Computed values

TM run on YZrCoNiAl [Pmm2, No. 25], 1 + 1 superlattice (remark: doubtful: it includes the strain energy of another functional's geometry) finished: formation energy from the elements = -0.4 eV atom⁻¹
DFT (PBEsol) run on Heusler VRu2Si (remark: not the ground state) finished: formation energy from the elements = -0.6 eV atom⁻¹
DFT-LDA run on TiVB2 [Pmc21, No. 26], 1 + 1 superlattice (remark: doubtful: it includes the strain energy of another functional's geometry) finished: formation energy from the elements = -0.9 eV atom⁻¹
PET-MAD-S 1.6 (machine-learned potential) run on Cu4TiGeSe6 [Cm, No. 8] finished: formation energy from the elements = -0.5 eV atom⁻¹
RPA@r2SCAN run on VRuNiPt [Pmmm] finished: formation energy from the elements = -0.3 eV atom⁻¹
vdW-DF3-opt1 run on SrCaGe2N2 [P4mm, No. 99], 1 + 1 superlattice finished: formation energy from the elements = -0.8 eV atom⁻¹
DFT (PBEsol) run on RbBaP [F-43m, No. 216] finished: formation energy from the elements = -0.6 eV atom⁻¹
HSE06 hybrid DFT run on Ir4CoPtNi2 [P-4m2, No. 115], 2 + 2 superlattice finished: formation energy from the elements = 0.2 eV atom⁻¹